Simulation summary

1. orthorhombic Na₄TlI₅ (space group Immm, #71): HSE06 lattice parameter along the a axis 4.641 Å, b-axis length 6.716 Å, unit cell dimension c 23.50 Å, ρ 4.221 g/cc, average distance from each atom to its closest neighbor 3.247 Å, shortest interatomic contact 3.203 Å